{"formula": "zinc-blende GaP", "sg": "F-43m", "case": "Cu on Ga's site, in its lowest form at each charge", "xc": "DFT-HSE06", "remark": "not checked against measurements", "E_f(strained) − E_f(unstrained) for q = -1 at E_F = E_VBM, hydrostatic ΔV/V_0 = -1.5% [meV]": -40, "E_f(strained) − E_f(unstrained) for q = -1 at E_F = E_VBM, hydrostatic ΔV/V_0 = +1.5% [meV]": 37, "formation energy shift for q = -1 at E_F = E_V under -2% in-plane biaxial strain on (001), energetically preferred orientation [meV]": -221, "formation energy shift for q = -1 at E_F = E_V under +2% in-plane biaxial strain on (001), energetically preferred orientation [meV]": -208, "formation energy at -1% strain under [110] uniaxial stress relative to the unstrained crystal, charge state -1, energetically most favourable orientation, Fermi level at the valence band maximum [meV]": -118, "formation energy at +1% strain under [110] uniaxial stress relative to the unstrained crystal, charge state -1, energetically most favourable orientation, Fermi level at the valence band maximum [meV]": -51}
{"formula": "aqueous cleavage of the Hf-O bond of Hf(OH)3-OZr(OH)3 (a cluster model of doped or mixed HfO2) by acid hydrolysis with H3O⁺", "case": "extra explicit H2O: 3, etchant: 1 mol/L, reaction type: hydrolysis", "xc": "LC-ωPBE-D3(BJ)/SMD//B3LYP-D4", "remark": "this method missed its lab check; includes the metal's uptake of water; the metal may hold too few waters; forms with a further bridge, which can be much lower, were left out", "ΔG_RC relative to isolated reactants (T = 25 °C) [kJ/mol]": -94.1, "relative Gibbs free energy of the Hf–O cleavage TS at 25 °C (separated reactants = 0) [kJ/mol]": -33.9, "Gibbs free energy of the product complex relative to the separated reactants at 25 °C [kJ/mol]": -79.1}
{"formula": "ligand redistribution ZnCl2(g) + BH3(g) → ZnHCl(g) + BH2Cl(g)", "xc": "ωB97X-D3(BJ)", "first reactant's reacting Zn–Cl bond length [Å]": 2.08, "Mayer bond order in reactant 1 of the Zn–Cl bond involved in the reaction": 1.10, "atomic charge of Zn in the first reactant from Hirshfeld population analysis [e]": 0.56, "length of the reacting B–H bond in the second reactant [Å]": 1.20, "Mayer's bond order for the reacting boron-hydrogen bond in the second-listed reactant": 0.98, "q(B) (Hirshfeld, second reactant) [e]": 0.18}
{"formula": "Ni_2 on α-cristobalite SiO2(101) with 4.9 F/nm²", "case": "most stable structure located, not reacted with the substrate", "xc": "HSE06+D3(BJ)//r2SCAN+rVV10", "remark": "the same calculation in r2SCAN+rVV10 missed its lab check; rests on an intact structure that is metastable against reacting with the surface; the flat form isn't level", "cohesive energy per atom of the adsorbed cluster, including its bonding to the surface, vs. free atoms (positive = bound) [eV]": 1.21}
{"formula": "bare W(110)", "case": "reaction Hf(OtBu)4 → Hf(OtBu)3* + OtBu* (Hf(OtBu)4 = tetrakis(tert-butoxo)hafnium), 1.48 nm² cell, gas at 10 Pa", "xc": "transition-state theory on optB88-vdW//r2SCAN+rVV10", "remark": "r2SCAN+rVV10 missed its lab check on sticking probabilities; crowded by its periodic images; with estimated vibrations", "log10 of the forward rate constant from the adsorbed state (s⁻¹) at 250 °C": 8.7}
{"formula": "IrH(PF3)2 adsorbed on the Ir (111) facet", "xc": "rev-vdW-DF2", "remark": "this method missed its lab check; some starts fell apart, so it may be short-lived", "formation energy taking Ir(s), HF(g), PH3(g) and H2(g) as the reference states [eV]": -5.42}
{"formula": "gas-phase negative ion formation via e⁻ + PtBr2(CO)2 → PtBr(CO)2 + Br⁻", "xc": "r2SCAN-D4//ωB97X-D3(BJ)", "remark": "not checked against measurements", "thermodynamic threshold energy at 0 K [eV]": -0.44}
{"formula": "adsorbate-free cubic-phase TaN(100) with structural distortion", "case": "C atom (bonded to 3 H and Si, and to Ta of the surface; one of 2 alike) of intact adsorbed SiMe3(NHSiMe3), θ = 0.65 nm⁻²", "xc": "r2SCAN on r2SCAN+rVV10 geometries", "remark": "the thin slab distorts; the surface is metastable, as it has a lower form; at best metastable, as a reacted form is lower", "Bader effective charge of carbon in the ground state [e]": -0.76, "full span of initial-state C 1s XPS shifts within the set of like atoms (highest − lowest) [eV]": 0.15}
{"formula": "a-InGaZnO4 (low density, 5.24 g/cc)", "case": "O atom (bonded to 2 In and 2 Zn; 3.96 Å from the defect) at an O vacancy (charge 0; the missing O was bonded to 2 In and 2 Zn; nearest metals In at 1.5 Å, Zn at 2.3 Å, In at 2.3 Å, Zn at 3.3 Å and Ga at 3.4 Å)", "xc": "DFT-r2SCAN", "remark": "not checked against measurements; a learned potential made the glass; with the core hole its sign may differ", "O 1s XPS binding energy shift (initial-state approximation) referenced to the mean of all O sites in the defect-free film [eV]": 0.48, "initial-state O 1s core-level shift (CLS) from the same atom's binding energy in the pristine structure [eV]": -0.01}
{"formula": "ferroelectric orthorhombic HfO2", "case": "P_O, at the 4a Wyckoff position, nearest neighbours 3 Hf + 1 O, d_avg = 2.21 Å, Δμ_i = 0 for all exchanged species, referenced to the pure elements", "xc": "r2SCAN with HSE06 band edges", "remark": "not checked against measurements", "defect formation enthalpy with the Fermi energy at midgap [eV]": 8.52, "defect charge state q (E_F at midgap) [e]": 1}
{"formula": "adsorbed SiH2Cl2 on the Si0.5Ge0.5(100)-2×1 surface with singly H-terminated dimers (one H per dimer atom)", "case": "non-dissociative adsorption, θ = 0.82 nm⁻²", "xc": "RPA@PBEsol//r2SCAN+rVV10", "remark": "not checked against measurements; one random arrangement of the alloy", "binding energy to the surface (negative if bound) [eV]": -0.25}
{"formula": "CsCl-type OsAl with its (110) face coated by a thin layer of melt-quenched SiO2", "case": "layer areal density 38 atoms/nm², average of 2 samples, 102 Å² in-plane cell", "xc": "PBEsol + SOC + Boltzmann transport", "remark": "the same calculation in r2SCAN missed its lab check on pure metals; a learned potential made the layer; the bare face reconstructs in this cell", "surface diffuseness 1 − p (0 = fully specular)": 0.751, "dρ/d(1/t) per surface in the thick-film limit, averaged over transport directions [μΩ cm nm]": 8.73, "Δρ·d per surface, thick-film limit, I ∥ [001] [μΩ cm nm]": 7.08, "Δρ·d per surface, thick-film limit, I ∥ [1-10] [μΩ cm nm]": 10.37}